Calculated properties

| Crystal | Symmetry | Case | Method | Remark | Result |
|---|---|---|---|---|---|
| beta-Ga2O3 | No. 12 | Co on the Ga site, charge +1, spin 1/2, on the Ga site with 6 O at a mean 2.00 Å, about Cs symmetry | HSE | - | net spin on all the Co atoms 1.07 electrons; net spin on all the Ga atoms 0.01 electrons; net spin on all the O atoms -0.08 electrons |
| monoclinic HfO2 | P21/c | Co on Hf's site, charge +1, spin 1, about C1 symmetry | PBEsol on HSE06 geometries | a lower, rearranged state exists; the ground state is unsure; another electronic state than HSE06's | net spin on all the Co atoms 1.08 electrons; net spin on all the Hf atoms -0.01 electrons; net spin on all the O atoms 0.93 electrons |